Calculated properties

* wurtzite ZnO (P63mc), Ag on Zn's site, net spin 1 μB at charge 0 and 0 μB at charge -1: DD-r2SCAN (remark: such values missed their lab check) Franck–Condon shift d<sub>FC</sub> in charge state 0, from the geometry of charge state -1 0.73 eV, Huang–Rhys factor in charge state 0, starting from the geometry of charge state -1 16, effective phonon energy at charge 0, 0/-1 configuration coordinate 39 meV, Franck–Condon shift d<sub>FC</sub> in charge state -1, from the geometry of charge state 0 0.83 eV, Huang–Rhys factor in charge state -1, starting from the geometry of charge state 0 20, effective phonon energy at charge -1, 0/-1 configuration coordinate 36 meV
* [Bi(C<sub>3</sub>H<sub>4</sub>N<sub>2</sub>)(H<sub>2</sub>O)<sub>7</sub>]3+ cation in aqueous media, dodecahedral, singlet, ligand bound by 1 ring N, protonated at ring N; ligand, in any protonation state: pyrazole: B3LYP-D4/C-PCM with no outer waters Bi-N(ring) coordination bond length 2.428 angstrom, d<sub>min</sub>(Bi–OH2) 2.490 angstrom, longest Bi–OH2 bond length 2.623 angstrom
* Si<sub>0.5</sub>Ge<sub>0.5</sub>(100) with OH and H coadsorbed at the Si and Ge sites, respectively, of every dimer, on alternate sides of the row, O atom (in CO2; bonded to C; accepting an H bond from O) of reacted CO2 (inserted into a surface Ge-Si bond), adsorption density 0.82 nm⁻²: r2SCAN+rVV10 (remark: one random arrangement of the alloy; other products may be lower) d(O–C) 1.21 angstrom, H···acceptor distance of the hydrogen bond accepted from O 2.15 angstrom, vertical position with respect to the top non-H surface atom prior to adsorption 0.5 angstrom
* a-Al<sub>2</sub>O<sub>3</sub> with F coverage of 7.2 nm⁻², O atom (bonded to O and Al of the surface) of adsorbed atomic O, adsorption density 0.90 nm⁻²: PBEsol ΔSCF on r2SCAN+rVV10 geometries (remark: not checked against measurements; one small patch, and a learned potential made the glass; the surface is metastable, as it has a lower form; a bond of the surface opens; less sure, as electrons probably drifted into a level that the hole pulls down) XPS chemical shift of O 1s vs. O bonded to 2 H in H<sub>2</sub>O(g) -1.20 eV
* clean Cu(111) surface, reaction CHO2* + H2 → HCOOH + H* at a full inhibitor layer of HCOOH (bound by HCOOH → CHO2* + ½ H2; 6.7 per nm²), supercell area of 1.48 nm²: optB88-vdW//r2SCAN+rVV10 (remark: r2SCAN+rVV10 missed its lab check on layers' densities and losses) ΔE‡ (from the adsorbed state) 0.63 eV, transition-state energy referenced to the reactants at infinite separation 0.51 eV, adsorbed-product state energy with respect to the isolated reactants -0.49 eV, ΔE<sub>rxn</sub> (separated reactants → separated products) 0.50 eV, by-product desorption energy 0.99 eV
* Ba<sub>2</sub>Bi (I4/mmm, no. 139), at the r2SCAN equilibrium geometry: HSE06 + Boltzmann transport with a constant mean free path (remark: the same calculation in r2SCAN missed its lab check; without dispersion, so weakly bound layers or chains may lie too far apart; the mean Hall coefficient's sign depends on the scattering that is assumed; so anisotropic that a polycrystal's value can lie far from the mean) ordinary low-field Hall coefficient R<sub>H</sub> for B ∥ a at 295 K (negative for electrons) -10.7 ×10⁻¹⁰ m³/C, low-field ordinary Hall coefficient R<sub>H</sub> at 295 K for B ∥ c 0.266 ×10⁻¹⁰ m³/C, ordinary R<sub>H</sub> at 295 K (low-field limit, directional average, negative if electron-like) -7.02 ×10⁻¹⁰ m³/C
* amorphous Si3N4 with 4.3 NH2 and 4.3 NH per nm², reaction N-[C2H6ClSi]* + Hf(NMe2)4 → N-Hf(NMe2)3* + [C2H6ClSi]NMe2 (Hf(NMe2)4 = tetrakis(dimethylamido)hafnium) at a full inhibitor layer of dichlorodimethylsilane (bound by SiMe2Cl2 + H* → SiC2H6Cl* + HCl; 2.6 per nm²), 1.16 nm² cell, gas at 10 Pa: transition-state theory on r2SCAN+rVV10 (remark: not checked against measurements; from a constrained structure, not a true saddle; its edge-sharing tetrahedra may be unusually reactive; one patch of a glass that a learned potential made; the final products' energy is unknown; the slab has a lower form; with estimated vibrations) log₁₀ of the net reaction rate per surface site (s⁻¹) at 150 °C, side reactions ignored -53.8, log₁₀ of the net reaction rate per surface site (s⁻¹) at 250 °C, side reactions ignored -44.8, log₁₀ of the net reaction rate per surface site (s⁻¹) at 350 °C, side reactions ignored -38.7
* non-crystalline In–Ga–Zn oxide with [In]:[Ga]:[Zn] = 5:1:6, In atom (neighbours O at 2.05, 2.05 and 2.13 Å; nearest metal Zn at 3.32 Å; 1.98 Å from the defect) with the most spin in its sphere at an O vacancy (charge +1; the missing O was bonded to 2 In and 2 Zn; nearest metals In at 2.0 Å, Zn at 2.1 Å, In at 2.2 Å, Zn at 2.6 Å and Ga at 3.6 Å): HSE06 on r2SCAN geometries (remark: not checked against measurements; a learned potential made the glass; this method's Ga and In couplings were 30 to 70% too small in two measured radicals; the isotropic part lacks core polarization; this form is never the stable one in HSE06) isotropic hyperfine constant A<sub>iso</sub> of ¹¹⁵In 4165 MHz, ¹¹⁵In HFCC (smallest-magnitude principal component) 4050 MHz, second-strongest principal hyperfine coupling to the indium-115 nucleus 4053 MHz, largest-magnitude principal value of the ¹¹⁵In hyperfine tensor 4393 MHz
* O-vacancy defect near the interface of an amorphous HfO<sub>2</sub> film on amorphous InGa<sub>3</sub>Zn<sub>2</sub>O<sub>8</sub>, 0.7 Å into the amorphous InGa3Zn2O8 from interface 1, total charge 0, reaction: the O vacancy + H2 → 2 H on its cations: r²SCAN (remark: one path at one site in one model; an end point may not be fully relaxed; not checked against measurements) ΔE<sub>IS</sub> vs. neutral site + H<sub>2</sub>(g) 0.30 eV
* (001)-(2×1) surface of Ge, clean away from the reaction site, reaction H* + H* → H2(g) (recombinative desorption) at the two atoms of one dimer (Ge-H and Ge-H), surface supercell of 2.56 nm²: rev-vdW-DF2//r2SCAN+rVV10 (remark: r2SCAN+rVV10 missed its lab check on barriers; a higher saddle may lie on the way; other bonds change too; the surface rearranged as it relaxed) activation barrier 1.70 eV, reverse reaction barrier relative to the adsorbed product state 0.94 eV
* O<sub>2</sub> on unpassivated C54-TiSi<sub>2</sub>(001), molecular adsorbate, areal density 0.64 nm⁻²: rev-vdW-DF2 (remark: the thin slab distorts; the surface is metastable, as it has a lower form; at best metastable, as a reacted form is lower in r2SCAN+rVV10) shortest O-Ti bond length between adsorbate and surface 1.90 angstrom
* magnesium- and tin-codoped wurtzite AlN, with 12.5% and 12.5% of cation sites occupied, respectively, fully relaxed Al<sub>36</sub>Mg<sub>6</sub>Sn<sub>6</sub>N<sub>48</sub> supercell, one special quasi-random structure: r2SCAN+rVV10 effective coordination number of nitrogen 3.8, mean bond distance of N to its bonded neighbours 1.924 angstrom